Computed values

Ge7Si (P-4m2, tetragonal), -1% uniaxial strain along [100] by r²SCAN -> lattice constant c 11.28 Å, density 5.002 g/cm³, mean distance to the nearest neighbour 2.429 Å, shortest distance from Si to its first shell of neighbours 2.405 Å, longest distance from Si to its first shell of neighbours 2.414 Å, mean transverse strain 0.194 %